Calculated properties

formula, functional, remark, result, experiment
Hf on a ZnS(110) substrate, DFT-r2SCAN, -, areal energy density of the interface -0.708 J/m2, -
CaH2(100) covered by Pt5Se4(001), r2SCAN+rVV10, this method failed a lab check: work of separation, work of separation W_sep 1.27 J/m2, -
InP/Hg0.125Zn0.1875Mg0.6875Se interface on InP(110), HSE06+SOC, -, valence band offset of InP with respect to Hg0.125Zn0.1875Mg0.6875Se 0.956 eV; calculated bandgap of InP 1.38 eV; calculated bandgap of Hg0.125Zn0.1875Mg0.6875Se 2.50 eV, -
CaGe2O5(10-1) covered by Y2Si2O7(110), r2SCAN+rVV10, -, work of separation W_sep 1.42 J/m2; minimum distance across the interface d_min 2.17 angstrom; dipole potential step across the interface 0.892 eV, -
monolayer PtS2 on PdTe2, r2SCAN+rVV10 with HSE06 band edges, "this method failed a lab check: a barrier's change between two contacts, against spectra", electron barrier height 0.727 eV; hole barrier height 1.92 eV, -
Sc2Si2O7(010) covered by Bi2Se3(0001), r2SCAN+rVV10, -, work of separation W_sep 0.379 J/m2; minimum distance across the interface d_min 2.90 angstrom; dipole potential step across the interface -0.0908 eV, -
SrBiO3(010) covered by WC(10-10), r2SCAN+rVV10, this method failed a lab check: work of separation, work of separation W_sep 2.16 J/m2, -
CdCN2(01-12) covered by CuMnAs(001), r2SCAN+rVV10, this method failed a lab check: work of separation, work of separation W_sep 1.25 J/m2, -
film of Pd(111) on anatase-structured TiO2(101), r2SCAN+rVV10, -, interface distance d_int 1.99 angstrom, -
tetragonal Ni3P, DFT-r2SCAN, -, ρ 8.08 g/cm3; energy above the lowest-energy combination of other phases -16 meV atom⁻¹; cohesive energy 4.77 eV per atom; N(E_F) 0.54 per eV per atom, "density = 7.7 g/cm³ (Fe3P type, 298 K)"
SnS2(0001) covered by Cs2SnCl6(111), r2SCAN+rVV10, -, work of separation W_sep 0.237 J/m2; minimum distance across the interface d_min 3.72 angstrom; dipole potential step across the interface -0.192 eV, -
RbPrSe2(0001) covered by BaTe3(100), r2SCAN+rVV10, -, work of separation W_sep 0.376 J/m2; minimum distance across the interface d_min 3.20 angstrom; dipole potential step across the interface 2.83 eV, -
Fm-3m TiN(100) on I4/mmm Ca4Sb2O(001), r2SCAN+rVV10, this method failed a lab check: work of separation, work of separation W_sep 0.721 J/m2, -
GdVO4(100) covered by Pd(111), r2SCAN+rVV10, -, minimum distance across the interface d_min 2.04 angstrom; dipole potential step across the interface 0.386 eV, -
YGa2(11-20) on top of Ba2SnO4(001), r2SCAN+rVV10 with HSE06 band edges, this method failed a lab check: a barrier's change between two metals on one substrate, electron barrier height 1.27 eV; hole barrier height 3.15 eV, -
P21/c La2SiO5(10-1) on Pc Ag2ZnSiS4(010), r2SCAN+rVV10 with HSE06 band edges, -, valence band offset of La2SiO5 with respect to Ag2ZnSiS4 -1.16 eV; conduction band offset of La2SiO5 with respect to Ag2ZnSiS4 2.11 eV, -
ScAl3N4(010) [wurtzite (11-20)] covered by Ta3N5(110), r2SCAN+rVV10, -, work of separation W_sep 1.95 J/m2; minimum distance across the interface d_min 1.86 angstrom; dipole potential step across the interface 1.37 eV, -
BaSiO3(001) covered by ZnF2(101), r2SCAN+rVV10, -, work of separation W_sep 1.06 J/m2; minimum distance across the interface d_min 1.99 angstrom; dipole potential step across the interface 2.68 eV, -
Pb2ZrTiO6(110) [perovskite (100)] covered by SrCN2(01-12), r2SCAN+rVV10, -, work of separation W_sep 1.19 J/m2; minimum distance across the interface d_min 2.20 angstrom; dipole potential step across the interface -1.05 eV, -
I4/mmm TiAl3(001) on C2/m Sc2Si2O7(110), r2SCAN+rVV10 with HSE06 band edges, this method failed a lab check: a barrier's change between two metals on one substrate, electron barrier height 1.27 eV; hole barrier height 5.11 eV, -
TeO2(101) covered by Cu2SnTe3(010), r2SCAN+rVV10, this method failed a lab check: work of separation, work of separation W_sep 0.255 J/m2, -
6H SiC(10-10) covered by CuAl2(101), r2SCAN+rVV10, this method failed a lab check: work of separation, work of separation W_sep 3.19 J/m2, -
a-Al0.8Zr0.2O1.37N0.15–4H-SiC interface, dielectric-dependent PBE0, a learned potential made the glass, calculated energy gap of the insulator 6.15 eV, -
CaF2(111) covered by BP(111)B, r2SCAN+rVV10, -, work of separation W_sep 0.385 J/m2; minimum distance across the interface d_min 1.49 angstrom; dipole potential step across the interface 2.04 eV, -